Calculated properties

hexagonal ordered GaTe0.5Se0.5 (P63mc)
functional: r2SCAN+rVV10
net spin moment: 0.00 μB/atom

monoclinic Ag2BeS2Se2Si (C2)
functional: r2SCAN+rVV10
net spin moment: 0.00 μB/atom

monoclinic BiClMoO4 (C2/m)
functional: r2SCAN+D4
net spin moment: 0.00 μB/atom

cubic Pd3Sc4Sn (Im-3m)
functional: r²SCAN
net spin moment: 0.00 μB/atom

tetragonal Hg4Li11SbSn4Te20 (I-4)
functional: r2SCAN+rVV10
net spin moment: 0.00 μB/atom

hexagonal AgAl7In8O24 (P-6m2)
functional: HSEsol
net spin moment: 0.00 μB/atom

hexagonal Mg3SiTe (P63mc)
functional: r2SCAN+rVV10
net spin moment: 0.00 μB/atom

hexagonal C4SbTlZr5 (P-6m2)
functional: r²SCAN
net spin moment: 0.00 μB/atom

trigonal C36La7O6 (P-31m)
functional: r2SCAN+rVV10
net spin moment: 0.00 μB/atom

CaMgGaTaO6 (Pc)
functional: r²SCAN
net spin moment: 0.00 μB/atom

trigonal As3Ga3Ge2TeZn (P-3m1)
functional: r2SCAN+rVV10
net spin moment: 0.00 μB/atom

rhombohedral O3TiV (R-3)
functional: r²SCAN
net spin moment: 0.00 μB/atom

Ba2MgH2O2 (I4/mmm)
functional: HSE06
net spin moment: 0.00 μB/atom

KIr6GeAs3 (P-6m2)
functional: r²SCAN
net spin moment: 0.00 μB/atom

Ca6Ga2O (P21/c)
functional: r²SCAN
remark: the magnetic order is undecided
net spin moment: 0.22 μB/atom

tetragonal Ag2BeSiTe4 (I-4)
functional: r2SCAN+rVV10
net spin moment: 0.00 μB/atom